First-principles data

AgAu<sub>2</sub>Pd<sub>6</sub> [C2/m], (001) surface, 7.9 Å thick film by SevenNet-l3i5 (machine-learned potential) => E<sub>surf</sub> 1.59 J m-2
NiIrRa<sub>2</sub>O<sub>6</sub> [Fm-3m], neutral oxygen vacancy defect (VO), 30-atom supercell by PBE0 => M<sub>tot</sub> per cell 13 Bohr magnetons, max. atomic spin moment m<sub>s</sub> 1.768 Bohr magnetons
SnY<sub>2</sub>Te<sub>4</sub> [C2/m] by rev-vdW-DF2 => calculated minimum direct band gap 1.015 eV
Al<sub>7</sub>P<sub>3</sub>AsSb<sub>3</sub> [R3m], substitutional nitrogen impurity at the phosphorus site (NP) (site 2 of 3), substituted fraction x = 1/9 by r2SCAN => substitution energy 0.87 eV
Ti<sub>4</sub>SiC<sub>2</sub>Sb [P-6m2], neutral silicon on the carbon site (SiC), 32-atom supercell by r2SCAN => average outward relaxation of the first-neighbor shell around the defect 0.178 Å, maximum host-atom displacement 0.184 Å
AuZr<sub>8</sub> [I4/mmm], (001) surface, 8.4 Å thick film by HSEsol => WF 3.60 eV
Pd<sub>2</sub>BaP<sub>4</sub> [I4/mmm], (100) surface, 3.4 Å thick film by rVV10 => E<sub>surf</sub> 0.84 J m-2
SnNiPtSc [F-43m], neutral nickel on the tin site (NiSn), 32-atom simulation cell, with respect to the elemental phases by HSE06 (remark: doubtful: it includes the strain energy of another functional's geometry) => formation energy 1.81 eV